Calculated properties

crystal & space group & case & method & bulk modulus B$_0$ [GPa] & expt. \\
\hline
ordered Sn$_{0.25}$Ge$_{0.25}$Si$_{0.5}$O$_2$ & Pm & - & MACE-MPA-0 (machine-learned potential) & 228 & - \\
zinc-blende GaN & F-43m & - & PBEsol+D3 & 180 & GaN (wurtzite, P63mc): bulk modulus = 210 GPa (Brillouin scattering) \\
HfNb$_3$O$_8$ & Immm & - & MACE-MPA-0 (machine-learned potential) & 224 & - \\
Pt$_3$Ag$_2$Cu$_7$ & P-4m2 & - & PET-OMat-S (machine-learned potential) & 156 & - \\
HfW$_4$C$_5$ & P-6m2 & - & MACE-MPA-0 (machine-learned potential) & 406 & - \\
Ca$_2$Y$_2$CSb$_2$ & P-6m2 & - & PET-MAD-S 1.6 (machine-learned potential) & 51 & - \\
TiSnS$_4$ & Pc & - & SevenNet-l3i5 (machine-learned potential) & 54 & - \\
In$_4$BP$_4$As & Imm2 & - & MACE-MPA-0 (machine-learned potential) & 73 & - \\
KLaSn$_2$O$_6$ & P4/mmm & - & PBE & 145 & - \\
AuSn$_2$ & Fm-3m & on the lattice of AuIn2 & MACE-MPA-0 (machine-learned potential) & 92 & - \\
Ir$_2$Au$_2$Ga$_3$Sn$_3$ & Pm & - & PET-MAD-S 1.6 (machine-learned potential) & 97 & - \\
SrGa$_2$P$_2$ & P6$_3$/mmc & - & vdW-DF-C09 & 64 & - \\
body-centered cubic As & - & at 0.5 GPa & MACE-MPA-0 (machine-learned potential) & 68 & As (R-3m) at ambient pressure: bulk modulus = 59 GPa \\
Fe$_3$Co$_2$Ni$_7$ & P-4m2 & - & SevenNet-0 (machine-learned potential) & 163 & - \\
rock-salt LaAs & Fm-3m & - & PBE & 66 & bulk modulus = 92 GPa \\
MgCo$_6$Sn$_6$ & P6/mmm & - & PET-OMat-S (machine-learned potential) & 122 & - \\